Simulation summary

crystal	system	method	remark	EA [eV]
In3Ga3Se4Te2	sheet	PBE0@PBE	doubtful	3.64
Sc2Sb2STe5	2D sheet	rev-vdW-DF2	doubtful	4.40
LaI3	2D sheet	EV93	-	3.30
InGaSSe	2D sheet, in-plane strain: +0.75%, biaxial	r²SCAN	doubtful	3.60
GeO	2D sheet	DFT-LDA	-	3.49
HfZrTi2Se8	sheet, +0.5% uniaxial strain in its plane, at right angles to a shortest lattice vector	TASK	-	5.20
YI3	2D sheet, lattice fixed to that of NpI3	r²SCAN	-	3.63
InTe	2D sheet	GGA-PBEsol	-	3.81
ordered PbS0.5Se0.5	2D sheet	GGA-PBEsol	doubtful	3.08
ZnI2	2D sheet	HSE	-	3.74
Sn3S4Se2	sheet	GGA-PBEsol	-	5.21
SnMoS4	2D sheet	r²SCAN	-	5.89